Ga6AlAs4Sb3 (No. 8), neutral V_Sb center (site 3 of 3), 42-atom cell
functional: GGA-PBEsol
average nearest-neighbor outward relaxation at the defect site: -0.360 Å
max. displacement of host atoms: 0.582 Å

haydeeite (MgH6Cu3O6Cl2), neutral Mg_Cu center, 36-atom cell
functional: r²SCAN
average nearest-neighbor outward relaxation at the defect site: 0.056 Å
max. displacement of host atoms: 0.180 Å

In2Al6P5As3 (No. 156), neutral As_Al center (site 4 of 6), 64-atom cell
functional: r²SCAN
average nearest-neighbor outward relaxation at the defect site: 0.128 Å
max. displacement of host atoms: 0.137 Å

Y3HfNi8 (No. 160), neutral V_Y center (next to 12 Ni and 4 Y), 36-atom cell
functional: r²SCAN
average nearest-neighbor outward relaxation at the defect site: -0.065 Å
max. displacement of host atoms: 0.690 Å